Calculated properties

a-SiO2 with a surface OH coverage of 4.1 per nm², H2 adsorbed on a full inhibitor layer of acetic acid (bound by AcOH + OH* → C2H3O2* + H2O; 3.4 per nm²), simulation cell cross-section 1.45 nm² by rev-vdW-DF2//r2SCAN+rVV10 (remark: r2SCAN+rVV10 missed its lab check on layers' densities and losses; one patch of a glass that a learned potential made; the slab has a lower form) => E_ads of the molecule (negative = bound) -0.11 eV
InGaZnO4 quenched into the amorphous state at 3 K ps⁻¹, O atom (bonded to 2 In and 1 Ga at 1.83 to 2.20 Å), defect-free quenched configuration #1 by LAK on r2SCAN geometries (remark: such values missed their lab check; a learned potential made the glass) => ¹⁷O quadrupole coupling constant (C_Q) -4.72 MHz
amorphous HfO2 surface at a coverage of 6.7 OH per nm², surface Hf atom (bonded to 7 O; 2.6 Å below the adsorbate-free surface's top heavy atom) beside intact adsorbed Hf(NMe2)4, surface concentration Γ = 0.84 nm⁻² by r2SCAN ΔSCF on r2SCAN+rVV10 geometries (remark: its lab check passed, but had no case like this; one small patch, and a learned potential made the glass; its calibration, in a metal, may not carry over; at best metastable, as a reacted form is lower; a bond of the surface opens; less sure for a transition metal in a compound) => Hf 4f7/2 XPS peak position on a binding-energy scale zeroed at the adsorbate-free surface's vacuum level and calibrated with one measured line 21.09 eV
gas-phase elimination of atomic bromine from InClBr2⁺ yielding InClBr⁺ by ωB97M-V//ωB97X-D3(BJ) (remark: not checked against measurements) => 0 K dissociation energy 0.73 eV
Si-substituted polar orthorhombic HfO2 (6.25% of cation sites) with plane-by-plane dopant filling of adjacent cation planes normal to the Pca2_1 c axis, Hf30Si2O64 simulation cell under stress-free conditions, homogeneous 180° switching with the roles of the ferroelectric and spacer layers reversed by r2SCAN+rVV10 (remark: not checked against measurements; another path to the same state is lower) => polarization reversal barrier 61.1 meV per formula unit
clean Si0.75Ge0.25(001)-2×1, band of the symmetric Si-H stretch of SiH3 bonded to Si (one mode per cell) at the reacting site after the step SiH4(g) → SiH3* + H* (at the two atoms of one dimer (bare Si and bare Si)), supercell cross-section 2.4 nm² by PBEsol (remark: the product may have lower forms) => wave number (harmonic) 2124 cm⁻¹
reaction Ru(EtCp)* → Ru* + (EtCp)* on Ru(10-11) by rev-vdW-DF2 (remark: this method missed its lab check; an earlier saddle may be higher; only an estimate, as no saddle converged) => activation energy from the adsorbed reactant 1.19 eV
lone rhodium adatom at a B step on Rh(111) whose edge has antimony in every second site by transition-state theory on r2SCAN+rVV10 with PBEsol's prefactor (remark: this method missed its lab check on barriers; the adatom is metastable, as it's lower once it enters or rearranges the surface; the slab's magnetism may be an artefact; the added element's arrangement is assumed) => terrace site-to-site jump frequency per path at 25 °C 8.1e+08 s⁻¹, terrace site-to-site jump frequency per path at 100 °C 3.9e+09 s⁻¹, terrace site-to-site jump frequency per path at 250 °C 2.4e+10 s⁻¹, terrace site-to-site jump frequency per path at 400 °C 6.5e+10 s⁻¹
substitutional O at the Ti site 5.1 Å below the Si/Ti-terminated Ti5Si3(0001) surface, optimized geometry has O off its nominal site by r2SCAN+rVV10 on rescaled rev-vdW-DF2 geometries (remark: the same calculation in rev-vdW-DF2 missed its lab check on pure metals; the slab may have a lower magnetic state; metastable, as the impurity lies lower away from the site) => substitution energy ΔE_sub (O reservoir: H2O gas minus H2, Ti reservoir: solid Ti) 0.20 eV
the aqueous cleavage of the Zn-O bond of Zn(OH)(H2O)2-OZn(OH)(H2O)2 (a cluster model of an oxide of In, Ga, Zn or Sn, such as IGZO or ITO) by HF2⁻ with NH4⁺, 3 further explicit waters, etchant at 1 mol/L, its parts already together, a path on which the metal first binds the new group by ωB97M-V/C-PCM//B3LYP-D4 (remark: this method missed its lab check; the metal has fewer neighbors than in many solids, so may react far more easily than its film; the metal may hold too few waters; ωB97M-V's barriers on metals are below measured ones; forms with a further bridge, which can be much lower, were left out) => activation free energy at 25 °C (largest rise from the reactants or any earlier minimum, on or off the pathway) 45.7 kJ mol⁻¹, log10 of the Eyring rate constant per bond (s⁻¹) at 25 °C and 1 M preassociated etchant 4.8
PtSi in Pnma, C on Si's site by PBEsol + defect scattering theory (remark: not checked against measurements; the crystal distorts easily, so it may depend on the cell) => direction-averaged residual resistivity per atomic percent in the dilute limit 20.4 μΩ cm per at.%, residual resistivity increase per at.% of defects along [100], dilute limit 20.1 μΩ cm per at.%, dilute-limit defect resistivity per at.% for current along b 19.2 μΩ cm per at.%, Δρ0,c per at.% in the dilute limit 21.7 μΩ cm per at.%
hydrogenated a-SiCN containing 39 atom % H (Si36N22C28H54 supercell), reaction Si-H + HCl → Si-Cl + H2 of one molecule with one Si-H bond, a single 1.49 Å bond taken as typical, Si under attack has 2 Si–H and 2 Si–C bonds, leaving H is bonded to 1 Si by rev-vdW-DF2 on r2SCAN+rVV10 geometries (remark: barely checked against measurements; the glass is a bond-switching model; probably about 0.2 eV too low, to judge by coupled cluster on molecules) => ETS (vs. free gas + empty glass) 0.88 eV, activation energy Ea from the lowest-energy pre-reaction state at the bond 1.48 eV